Simulation summary

1. ordered Ta₀.₅Nb₀.₅Ru₃ (space group P4/mmm): PET-MAD-S 1.6 (machine-learned potential) bulk modulus 241 GPa
2. CsRbMnHgF₆ (space group P4₂/mmc): MACE-MPA-0+D3(BJ) (machine-learned potential) bulk modulus 63 GPa
3. NiPtF₆ (space group R3̄): PET-OMat-S (machine-learned potential) bulk modulus 38 GPa
4. ordered In₀.₅Ga₀.₅As (space group Cm): MACE-MPA-0 (machine-learned potential) bulk modulus 55 GPa
5. BaEuV₂O₆ (space group P4/mmm): PET-OMat-S (machine-learned potential) bulk modulus 157 GPa
6. CaGeMoO₆ (space group P312), at the lattice parameters of SrGeMoO₆: PET-MAD-S 1.6 (machine-learned potential) bulk modulus 84 GPa
7. SnPtS₄ (space group P3̄m1): PBE+D3(BJ) bulk modulus 45 GPa
8. VWSi₄ (space group C2/m): PET-MAD-S 1.6 (machine-learned potential) bulk modulus 197 GPa
9. PdNi₆ (space group Immm): PET-OMat-S (machine-learned potential) bulk modulus 195 GPa
10. ordered W₀.₅Mo₀.₅SSe (space group P6̄m2): GFN1-xTB (tight binding) bulk modulus 54 GPa
11. Ti₂RuAl (space group P4/mmm): PET-OMat-S (machine-learned potential) bulk modulus 145 GPa
12. Sc₂Pb₂CP₂ (space group P6̄m2): PET-OMAD-S (machine-learned potential) bulk modulus 55 GPa
13. Fe (space group Fm-3m): GGA-PBEsol (remark: doubtful) bulk modulus 298 GPa [experiment: Fe (Im-3m): bulk modulus = 170 GPa (isothermal)]
14. Th₂PtAu₃ (space group P6̄m2): MACE-MPA-0 (machine-learned potential) bulk modulus 111 GPa
15. yttrium orthoaluminate (YAlO₃) (space group R32): r²SCAN bulk modulus 188 GPa [experiment: YAlO3 (GdFeO3-type perovskite, Pnma): bulk modulus = 192 GPa (isothermal, from high-pressure compression)]
16. Na3PS4 (space group I-43m): MACE-MPA-0+D3(BJ) (machine-learned potential) bulk modulus 31 GPa